Calculated properties

compound  space group  system  functional  remark  result  experiment
ZrSn3S8  R-3m  -  DFT (PBE)  -  directional harmonic mean hole mass ⟨1/m_h*⟩⁻¹ 0.885 mₑ  -
Pb2ZrSnO6  R3m  -  r2SCAN meta-GGA  -  directional harmonic mean hole mass ⟨1/m_h*⟩⁻¹ 0.831 mₑ  -
HfSi2O6  C222  -  DFT (PBE)  doubtful  directional harmonic mean hole mass ⟨1/m_h*⟩⁻¹ 2.041 mₑ  -
Cd3Zn2S3Se2  Cm  ε = +2.25% along [001], all other strain components zero  r2SCAN meta-GGA  -  directional harmonic mean hole mass ⟨1/m_h*⟩⁻¹ 0.332 mₑ; elastic strain energy 3.638 meV/atom; tension-positive uniaxial stress 2.378 GPa  -
zinc-blende AlAs  F-43m  +0.5% biaxial strain in the (001) plane  DFT (PBE)  -  directional harmonic mean hole mass ⟨1/m_h*⟩⁻¹ 0.224 mₑ; elastic strain energy 0.367 meV/atom; mean in-plane stress (negative in compression) 0.525 GPa  -
BaSrZrTiO6  Pmm2  uniaxially strained by -2.4% along [001]  DFT (PBEsol)  doubtful: the result may have an error that comes from the set-up or the analysis  directional harmonic mean hole mass ⟨1/m_h*⟩⁻¹ 1.233 mₑ  -
Mg4HfSiO8  C2/m  -  DFT (PBE)  doubtful  directional harmonic mean hole mass ⟨1/m_h*⟩⁻¹ 3.339 mₑ  -
In2GaAlO6  R3  -  PBE+D2  -  directional harmonic mean hole mass ⟨1/m_h*⟩⁻¹ 1.942 mₑ  -
cubic Li3Bi  -  (001) in-plane biaxial strain of +2.4%  r2SCAN meta-GGA  -  directional harmonic mean hole mass ⟨1/m_h*⟩⁻¹ 0.200 mₑ; elastic strain energy 2.378 meV/atom; mean in-plane stress (negative in compression) 0.863 GPa  -
In3ClBr2  P-6m2  -  DFT-LDA  -  directional harmonic mean hole mass ⟨1/m_h*⟩⁻¹ 0.204 mₑ; shear modulus (VRH average) 3.83 GPa; E_Hill 10.81 GPa; C11 19.63 GPa; C12 18.78 GPa  -
PbSnHfTiO6  F-43m  -  DFT (PBEsol)  -  directional harmonic mean hole mass ⟨1/m_h*⟩⁻¹ 0.398 mₑ  -
CsBSe3  P21/c  ε = -3% along [010], all other strain components zero  DFT (PBEsol)  doubtful  directional harmonic mean hole mass ⟨1/m_h*⟩⁻¹ 1.114 mₑ  -
Sn3GeS8  -  2D sheet, ε_xx = +3%, other strain components zero, x ∥ shortest lattice vector  r2SCAN meta-GGA  -  directional harmonic mean hole mass ⟨1/m_h*⟩⁻¹ 0.628 mₑ; elastic strain energy 7.893 meV/atom; 2D uniaxial stress σ (positive in tension) 2.180 N/m  -
PbBi2SnO6  R3  -  DFT-LDA  -  directional harmonic mean hole mass ⟨1/m_h*⟩⁻¹ 1.314 mₑ; shear modulus (VRH average) 16.06 GPa; E_Hill 45.27 GPa; C11 169.8 GPa; C12 149.4 GPa  -
Cd2HgF6  P-3m1  -1.5% biaxial strain in the (0001) plane  r2SCAN meta-GGA  -  directional harmonic mean hole mass ⟨1/m_h*⟩⁻¹ 2.799 mₑ; elastic strain energy 2.257 meV/atom; mean in-plane stress (negative in compression) -1.593 GPa  -
baddeleyite TiO2  -  -  DFT-LDA  doubtful  directional harmonic mean hole mass ⟨1/m_h*⟩⁻¹ 1.278 mₑ  TiO2 (anatase, I41/amd): hole mass = 0.8 m_e (298 K)
CaZnO2  R-3m  -  DFT-LDA  doubtful  directional harmonic mean hole mass ⟨1/m_h*⟩⁻¹ 0.902 mₑ  -
HfSn2SiO8  Pmmm  -2% biaxial strain in the (001) plane  DFT (PBE)  -  directional harmonic mean hole mass ⟨1/m_h*⟩⁻¹ 2.241 mₑ  -
Ca2TiSnO6  P4/mmm  -  DFT (PBEsol)  -  directional harmonic mean hole mass ⟨1/m_h*⟩⁻¹ 1.125 mₑ  -
In3GaP4  Cm  +0.75% biaxial strain in the (001) plane  DFT-LDA  doubtful: the gap is so narrow that the bands may be inverted  directional harmonic mean hole mass ⟨1/m_h*⟩⁻¹ 0.069 mₑ  -
Mg3ZnO4  C2/m  -  DFT (PBEsol)  -  directional harmonic mean hole mass ⟨1/m_h*⟩⁻¹ 1.196 mₑ  -
MgZn3O4  Pmm2  (001) in-plane biaxial strain of +0.75%  DFT (PBE)  doubtful  directional harmonic mean hole mass ⟨1/m_h*⟩⁻¹ 0.598 mₑ  -
ScAl2N3  Cm  -  DFT (PBEsol)  -  directional harmonic mean hole mass ⟨1/m_h*⟩⁻¹ 0.661 mₑ  -
CsCl-type TlBr  Pm-3m  -  r2SCAN meta-GGA  -  directional harmonic mean hole mass ⟨1/m_h*⟩⁻¹ 0.412 mₑ; shear modulus (VRH average) 10.18 GPa; E_Hill 26.80 GPa; C11 41.75 GPa; C12 15.66 GPa  hole mass = 0.7 m_e (cubic, polaron), shear modulus = 8.9 GPa, Young's modulus = 23 GPa, C11 = 37.8 GPa (cubic, single crystal, 293 K), C12 = 14.8 GPa (cubic, single crystal, 298 K)
LiGaS2  R3m  -  optB88-vdW  -  directional harmonic mean hole mass ⟨1/m_h*⟩⁻¹ 0.782 mₑ  -
rock-salt BaO  Fm-3m  under 4 GPa  revTPSS  -  directional harmonic mean hole mass ⟨1/m_h*⟩⁻¹ 0.969 mₑ  -
K2TaNbO6  P4/mmm  applied [001]–[100] shear of +1.8%  DFT-LDA  doubtful  directional harmonic mean hole mass ⟨1/m_h*⟩⁻¹ 1.428 mₑ  -
KCu7O4  C2/m  -  PBE+D4  -  directional harmonic mean hole mass ⟨1/m_h*⟩⁻¹ 1.033 mₑ  -
AgMgBO3  P63/mmc  -  r²SCAN+rVV10  doubtful  directional harmonic mean hole mass ⟨1/m_h*⟩⁻¹ 1.260 mₑ  -
In2Al3P2As3  R3m  -  LAK  -  directional harmonic mean hole mass ⟨1/m_h*⟩⁻¹ 0.320 mₑ  -
La2YScO6  Amm2  at 15 GPa  r2SCAN meta-GGA  doubtful  directional harmonic mean hole mass ⟨1/m_h*⟩⁻¹ 1.191 mₑ  -
HfZrSnS6  P3m1  (0001) in-plane biaxial strain of +2%  DFT-LDA  -  directional harmonic mean hole mass ⟨1/m_h*⟩⁻¹ 0.580 mₑ  -